Calculated properties

Ni₅N (121) [I4/m], no spin / DFT-r2SCAN / work function 5.3 eV
Y₂Mn₃Ga (101̄7) [R3̄m] / DFT-r2SCAN / work function 3.4 eV
NbMn₂ Laves phase (101̄2) / DFT-r2SCAN / work function 3.9 eV
lithium borocarbide (LiBC) [P6₃/mmc], (0001) facet / DFT-r2SCAN / work function 1.5 eV
CoMoN₂ (101̄0) [P6₃/mmc], no spin / DFT-PBEsol / work function 4.5 eV
SrCaAg₂Bi₂ (101̄) [P2₁/m] / r2SCAN+rVV10 / work function 4.0 eV
Co2TiIn [P4/mmm], (102) surface / DFT-r2SCAN / work function 4.5 eV
SmRu₂B₂ (010) [Fddd] / DFT-r2SCAN / work function 4.0 eV
iron germanium telluride (Fe₃GeTe₂) [P6₃/mmc], (0001) facet / r2SCAN+rVV10 / work function 4.6 eV
Hf₂SnO₂ (105) [I4/mmm] / DFT-r2SCAN / work function 4.2 eV
LuRu3B2 [P6/mmm], (11-20) surface / DFT-r2SCAN / work function 4.0 eV
LaCo9Si4 [I4/mcm], (100) surface / DFT-PBEsol / work function 3.8 eV
L10 NiPd [P4/mmm], (100) surface / DFT-r2SCAN / work function 4.6 eV
HfPtCu (001) [Pnma] / DFT-r2SCAN / work function 4.8 eV
CoIr (101̄2) [P6₃/mmc] / DFT-r2SCAN / work function 5.1 eV
MnFe2Pd [Immm], (012) surface / DFT-r2SCAN / work function 3.8 eV